1. reaction Rh(EtCp)(CO)2* + O* → Rh(cyclo[C(CHCH3)CHCHCHCH])(CO)2* + OH* on Rh(111): optB88-vdW//rev-vdW-DF2 (remark: this method puts whole depositions too far uphill; a ligand is bound by another atom than usual) reaction energy E_rxn, non-interacting separate adsorbates -0.31 eV
2. surface step SiFCH3(ads) → CH3(ads) + SiF(ads) on CsCl-structured RuSi(110) with mixed Ru/Si termination: rev-vdW-DF2 (remark: not checked against measurements) reaction energy E_rxn, non-interacting separate adsorbates 0.77 eV
3. dried amorphous SiO2, with strained, exposed Si and 1.4 free OH per nm², reaction SiH4 → SiH3* + H* (opening one of the surface's Si-O bonds), 1.45 nm² cell: r2SCAN+rVV10 (remark: not checked against measurements; one patch of a glass that a learned potential made; the slab has a lower form) reaction energy to the adsorbed products, relative to the separated reactants -1.49 eV
4. N-N bond scission in adsorbed N2 to give 2 N* on Mo(321): r2SCAN+rVV10//rev-vdW-DF2 (remark: not checked against measurements) reaction energy E_rxn, non-interacting separate adsorbates -1.68 eV
5. reaction Sc(Cp)* → Sc* + (Cp)* on Sc/Si-terminated ScSi(010) (axes c < a < b): optB88-vdW//rev-vdW-DF2 (remark: this method puts whole depositions too far uphill; the program warned about an electronic state) reaction energy E_rxn, non-interacting separate adsorbates 0.78 eV
6. NiAl(110), terrace coverage 4.3 Cl/nm², etch step *NiCl + *Cl → NiCl2(g) (the Ni is an adatom, and takes Cl from the terrace), lateral cell area of 0.92 nm²: rev-vdW-DF2//r2SCAN+rVV10 (remark: not checked against measurements) E_rxn to the adsorbed product (lowest-energy configuration found) -0.15 eV
7. the reaction Ti(CH3CH(CH2)CH3)(CH3)Cl2* + H* → Ti(CH3)Cl2* + CH3CH(CH3)CH3* on Al-terminated Al3Ti(110): RPBE//rev-vdW-DF2 (remark: this method puts whole depositions too far uphill) reaction energy E_rxn, non-interacting separate adsorbates -0.92 eV
8. the reaction ScI3* + AlI2* → AlI3* + ScI2* on Al/Sc-terminated Al3Sc(111): r2SCAN+rVV10//rev-vdW-DF2 (remark: this method puts whole depositions too far uphill) reaction energy E_rxn, non-interacting separate adsorbates 0.73 eV